Formula, Case, Functional, Remark, log10 of the uptake rate on TiN(100) over that on SiO2 at 250 °C, log10 of the uptake rate on TiN(100) over that on SiO2 at 400 °C
uncovered TiN(100) compared with amorphous SiO2 having an OH density of 4.1 nm⁻², "initial uptake of WF6 after the inhibitor acetylacetone (enol) (100 Pa; a full layer wherever it stays), gas-phase precursor at a pressure of 10 Pa", transition-state theory on rev-vdW-DF2//r2SCAN+rVV10 (no better than guessing on published processes), "this method missed its lab check on sticking probabilities; first steps on ideal surfaces, not a film's selectivity; one patch of a glass that a learned potential made; the slab has a lower form; this approach missed its lab check on selectivity; uptake on TiN(100) may be too high", -12.3, -9.6